Calculated properties

| compound | symmetry | functional | result |
|---|---|---|---|
| PuCCl | C2/m | r2SCAN+rVV10 | EFG tensor eigenvalue Vzz for C -4.11 ×10²¹ V/m²; carbon electric field gradient (EFG) asymmetry parameter 0.15; EFG tensor eigenvalue Vzz for Cl 1.17 ×10²¹ V/m²; chlorine electric field gradient (EFG) asymmetry parameter 0.27; magnitude of the Cl quadrupole coupling constant 2.31 MHz; highest NQR transition frequency for Cl 1.17 MHz |
| La4CoSn8 | Pmm2 | r2SCAN | EFG tensor eigenvalue Vzz for Co 2.40 ×10²¹ V/m²; cobalt electric field gradient (EFG) asymmetry parameter 0.36; magnitude of the Co quadrupole coupling constant 24.3 MHz; highest NQR transition frequency for Co 5.14 MHz |
| Cs3Y2NpTe6 | C2/m, monoclinic | r2SCAN+rVV10 | EFG tensor eigenvalue Vzz for Y 0.36 ×10²¹ V/m²; yttrium electric field gradient (EFG) asymmetry parameter 0.54 |
| RbLiF2 | C2/c | r2SCAN | EFG tensor eigenvalue Vzz for Rb 3.81 ×10²¹ V/m²; rubidium electric field gradient (EFG) asymmetry parameter 0.90; magnitude of the Rb quadrupole coupling constant 12.3 MHz; highest NQR transition frequency for Rb 6.92 MHz; EFG tensor eigenvalue Vzz for Li 0.09 ×10²¹ V/m²; lithium electric field gradient (EFG) asymmetry parameter 0.60 |
| YScAu | Pnma | r2SCAN | EFG tensor eigenvalue Vzz for Y -2.31 ×10²¹ V/m²; yttrium electric field gradient (EFG) asymmetry parameter 0.85; EFG tensor eigenvalue Vzz for Sc 1.75 ×10²¹ V/m²; scandium electric field gradient (EFG) asymmetry parameter 0.44; magnitude of the Sc quadrupole coupling constant 9.33 MHz; highest NQR transition frequency for Sc 1.96 MHz |
| CaNiAl5 | P4/mmm | r2SCAN | EFG tensor eigenvalue Vzz for Ca 0.76 ×10²¹ V/m²; calcium electric field gradient (EFG) asymmetry parameter 0.00; magnitude of the Ca quadrupole coupling constant 0.745 MHz; highest NQR transition frequency for Ca 0.160 MHz; EFG tensor eigenvalue Vzz for Ni -0.74 ×10²¹ V/m²; nickel electric field gradient (EFG) asymmetry parameter 0.00 |
| KCoCl3 | P6_3/mmc, hexagonal | r2SCAN+U | EFG tensor eigenvalue Vzz for K 0.68 ×10²¹ V/m²; potassium electric field gradient (EFG) asymmetry parameter 0.00; magnitude of the K quadrupole coupling constant 0.987 MHz; highest NQR transition frequency for K 0.494 MHz; EFG tensor eigenvalue Vzz for Co 8.65 ×10²¹ V/m²; cobalt electric field gradient (EFG) asymmetry parameter 0.00 |
| Cs3HClF | P2_1/m, monoclinic | r2SCAN+rVV10 | EFG tensor eigenvalue Vzz for H 0.033 ×10²¹ V/m²; hydrogen electric field gradient (EFG) asymmetry parameter 0.66; magnitude of the H quadrupole coupling constant 0.0023 MHz; highest NQR transition frequency for H 0.0021 MHz; EFG tensor eigenvalue Vzz for Cl -0.98 ×10²¹ V/m²; chlorine electric field gradient (EFG) asymmetry parameter 0.84 |
| Ca2BiInO6 | P2_1/c, monoclinic | r2SCAN | EFG tensor eigenvalue Vzz for Ca -3.01 ×10²¹ V/m²; calcium electric field gradient (EFG) asymmetry parameter 0.51; magnitude of the Ca quadrupole coupling constant 2.97 MHz; highest NQR transition frequency for Ca 0.619 MHz; EFG tensor eigenvalue Vzz for Bi 5.14 ×10²¹ V/m²; bismuth electric field gradient (EFG) asymmetry parameter 0.78 |
| CsHg3F9 | P6/mmm | r2SCAN | EFG tensor eigenvalue Vzz for Cs 3.16 ×10²¹ V/m²; cesium electric field gradient (EFG) asymmetry parameter 0.00; magnitude of the Cs quadrupole coupling constant 0.262 MHz; highest NQR transition frequency for Cs 0.056 MHz |
| MoCrRh2 | I4/mmm | r2SCAN | EFG tensor eigenvalue Vzz for Mo 1.02 ×10²¹ V/m²; molybdenum electric field gradient (EFG) asymmetry parameter 0.00; magnitude of the Mo quadrupole coupling constant 0.541 MHz; highest NQR transition frequency for Mo 0.162 MHz; EFG tensor eigenvalue Vzz for Cr -0.64 ×10²¹ V/m²; chromium electric field gradient (EFG) asymmetry parameter 0.00 |
| CaCo3P2 | C2/m, monoclinic | r2SCAN | EFG tensor eigenvalue Vzz for Ca -1.54 ×10²¹ V/m²; calcium electric field gradient (EFG) asymmetry parameter 0.44; magnitude of the Ca quadrupole coupling constant 1.52 MHz; highest NQR transition frequency for Ca 0.319 MHz |
| Sr3Sn2MoO9 | C2/m, monoclinic | r2SCAN+U | EFG tensor eigenvalue Vzz for Sn -3.62 ×10²¹ V/m²; tin electric field gradient (EFG) asymmetry parameter 0.13; EFG tensor eigenvalue Vzz for Mo -7.98 ×10²¹ V/m²; molybdenum electric field gradient (EFG) asymmetry parameter 0.08; magnitude of the Mo quadrupole coupling constant 4.24 MHz; highest NQR transition frequency for Mo 1.27 MHz |
| K2CrU2Se6 | C2/m, monoclinic | r2SCAN+rVV10 | EFG tensor eigenvalue Vzz for K -1.67 ×10²¹ V/m²; potassium electric field gradient (EFG) asymmetry parameter 0.19; magnitude of the K quadrupole coupling constant 2.43 MHz; highest NQR transition frequency for K 1.22 MHz; EFG tensor eigenvalue Vzz for Cr -0.95 ×10²¹ V/m²; chromium electric field gradient (EFG) asymmetry parameter 0.34 |
| LaCoGeSi | P2_1/m, monoclinic | r2SCAN | EFG tensor eigenvalue Vzz for Si 1.21 ×10²¹ V/m²; silicon electric field gradient (EFG) asymmetry parameter 0.16 |
| VFe6Si | P4/mmm | r2SCAN | EFG tensor eigenvalue Vzz for V -0.05 ×10²¹ V/m²; vanadium electric field gradient (EFG) asymmetry parameter 0.00; magnitude of the V quadrupole coupling constant 0.061 MHz; highest NQR transition frequency for V 0.013 MHz; EFG tensor eigenvalue Vzz for Si 0.16 ×10²¹ V/m²; silicon electric field gradient (EFG) asymmetry parameter 0.00 |